DFT results

| formula | space group | case | method | remark | principal ⁶⁹Ga hyperfine value (smallest in size) [MHz] | principal ⁶⁹Ga hyperfine value (middle in size) [MHz] | principal ⁶⁹Ga hyperfine value (largest in size) [MHz] |
|---|---|---|---|---|---|---|---|
| wurtzite GaN | P63mc | Fe on Ga's site next to Si on Ga's site, charge +1, spin 5/2, about C1 symmetry, nucleus: Ga with 4 N at 1.94 to 1.96 Å, 3.19 Å from the atom with the most spin | HSE06 | the isotropic part lacks core polarization | 5.06 | 5.75 | 8.59 |
| GaAs | - | Cr substitutional on Ga, charge 0, spin 3/2, about C3v symmetry, nucleus: Ga with 4 As at 2.44 to 2.46 Å, 3.97 Å from the atom with the most spin, mean of 3 alike | HSE06 | the isotropic part lacks core polarization | 14.7 | 15.7 | 16.0 |
| monoclinic Ga2O3 | - | complex formed by a Zr substitutional on Ga and a Ca substitutional on Ga, charge +1, spin 1/2, on the Ga site with 6 O at a mean 2.00 Å and the Ga site with 6 O at a mean 2.00 Å, about C1 symmetry, nucleus: Ga with 6 O at 1.94 to 2.08 Å, 4.35 Å from the atom with the most spin | HSE06 | the isotropic part lacks core polarization | -7.90 | -10.1 | -10.4 |